First-principles data

Mg2Si5O12 (P2/c) was studied in r²SCAN, where its formation energy equals -3.0 eV per atom.

CsSc2TaO6 (R-3) (temperature: 300) was studied in Boltzmann equation in PET-MAD, on a structure that the potential relaxed and DFT didn't, where its share of the lattice thermal conductivity that is tunnelling between modes at 300 K by the Boltzmann equation in a learned potential equals 8.00 %, its share of the heat-carrying phonons' scattering that is by four-phonon collisions at 300 K by the Boltzmann equation in a learned potential equals 6.0 %, its free path beyond which half of the heat is carried at 300 K by the Boltzmann equation in a learned potential equals 19.1 nm, its lattice thermal conductivity along a at 300 K by the Boltzmann equation in a learned potential equals 4.98 W/(m K), its lattice thermal conductivity along b at 300 K by the Boltzmann equation in a learned potential equals 4.98 W/(m K) and its lattice thermal conductivity along c at 300 K by the Boltzmann equation in a learned potential equals 0.96 W/(m K).

ordered Hg0.5Cd0.5I2 (P2/m) was studied in r²SCAN, where its net magnetic moment equals 0.0 μB per atom.

Within r²SCAN, TbB3O6 (Pca21) is found to have a density of 5.65 g/cm³ and an energy above competing phases of 39 meV/atom.

V5P9 (Cm) was studied in r²SCAN, where its net magnetic moment equals 0.0 μB per atom.

Within Boltzmann equation in the hybrid HSE06, with Pb's mass set to 87.6, SrPbLa2Ni2Ru2O12 (R3) (temperature: 300, mass of: Pb, mass: 87.6) (remark: without scattering by spins) is found to have a lattice thermal conductivity along b at 300 K by the Boltzmann equation in HSE06, with one element's mass changed of 1.17 W/(m K) and a lattice thermal conductivity along c at 300 K by the Boltzmann equation in HSE06, with one element's mass changed of 1.14 W/(m K).

Within r²SCAN, ordered W0.5Mo0.5B4 (P-6m2) is found to have a volume of 8 Å³ per atom.

ordered Sn3Sb0.5As3.5 (R-3) (spin-orbit: if heavy) was studied in Eliashberg theory (on r2SCAN's linear response, with PBEsol's spin-orbit correction), where its coherence length without defects in r2SCAN, with any correction for spin-orbit coupling equals 190 nm, its spread of the superconducting gap over the Fermi surface in r2SCAN, with any correction for spin-orbit coupling equals 27 % and its product of λ and the phonons' mean square energy in r2SCAN, with any correction for spin-orbit coupling equals 129 meV².

Within r²SCAN, hexagonal NbSi2(10-12) is found to have a surface energy of 2.2 J/m².

LiTiO2 (Fd-3m) was studied in r2SCAN+DMFT at 600 K with no U on the anions, paramagnetic, from the conductivity under 0.5 eV, where its plasma energy of the conductivity under 0.5 eV by DMFT equals 3.02 eV.

Within Boltzmann equation in r2SCAN+U, KCoMn2O6 (Cmcm) is found to have a share of the lattice thermal conductivity that is tunnelling between modes at 300 K by the Boltzmann equation in r2SCAN+U of 2.00 % and a mean width of the phonons, as a share of their frequency, in r2SCAN+U at 300 K of 0.8 %.

Within r²SCAN, CuScS2(01-13) (P3m1) is found to have a surface energy of 0.6 J/m².

Within Boltzmann equation in r2SCAN+U, LiW3O5N (Cmc21) (temperature: 300) is found to have a mean lattice thermal conductivity in r2SCAN+U at 300 K of 11.2 W/(m K), a lattice thermal conductivity in its worst direction at 300 K by the Boltzmann equation in r2SCAN+U of 0.37 W/(m K), a ratio of the best direction's lattice thermal conductivity to the worst's at 300 K by the Boltzmann equation in r2SCAN+U of 47.66, a mean width of the phonons, as a share of their frequency, at 300 K by the Boltzmann equation in r2SCAN+U of 4.63 % and a share of the lattice thermal conductivity that is tunnelling between modes at 300 K by the Boltzmann equation in r2SCAN+U of 2.64 %.

Cu4ZnAl (Amm2) was studied in r²SCAN, where its net magnetic moment equals 0.0 μB per atom.

Within GGA-PBEsol, LiMgPt (Cmcm) is found to have a volume of 15 Å³ per atom.

RuP4 (C2/c) was studied in r²SCAN, where its shear modulus equals 114 GPa and its Young's modulus equals 276 GPa.